r2SCAN gives LiRaIr (space group P63/mmc, no. 194) a magnetic moment of 0.00 μB per atom.
r2SCAN predicts that MnTiN (space group P4/nmm, no. 129) has a volume of 11.1 Å³ per atom.
r2SCAN+rVV10 predicts that CrTiO4 (space group Cmmm) has a volume of 9.9 Å³ per atom.
HSE06 predicts that KCN (space group Imm2) has a calculated band gap of 7.23 eV.
r2SCAN+rVV10 gives ArK2Te (space group Fm-3m) a calculated band gap of 3.14 eV.
r2SCAN gives KLaCrOsO6 (space group F-43m) a largest atomic moment of 2.17 μB and a magnetisation of 0.00 T.
HSE06 gives Al2SeS2 (space group C2/m) a calculated least direct gap of 2.65 eV and a density of 3.31 g/cm³.
r2SCAN+U predicts that KNiSnO4 (space group C2, no. 5) has a magnetic moment of 0.00 μB per atom.
r2SCAN predicts that ZrBe2P2 (space group P63/mmc, no. 194) has a volume of 14.1 Å³ per atom.
PBEsol gives K2As4O7 (space group C2, no. 5) a density of 3.32 g/cm³.
HSE06 predicts that mimetite (Pb5(AsO4)3Cl) has a calculated least direct gap of 4.48 eV.
r2SCAN predicts that BaCdTl (space group P63/mmc, no. 194) has a density of 7.46 g/cm³, a cohesive energy of 2.16 eV/atom and a states at Fermi level of 0.58 per eV per atom.
r2SCAN+rVV10 predicts that BeP2O6 (space group P43212, no. 96) has a density of 2.67 g/cm³, an energy above competing phases of 21 meV/atom and a cohesive energy of 5.64 eV/atom.
r2SCAN gives Sr2HfO4 (space group P21/c, no. 14) an electronic permittivity by r2SCAN of 3.76.
r2SCAN+rVV10 predicts that LuYBr3 (space group C2/m, no. 12) has a calculated band gap of 0.77 eV.
r2SCAN+rVV10 gives Cs2ZnMn2Te4 (space group P42/nnm, no. 134) a magnetic moment of 0.00 μB per atom.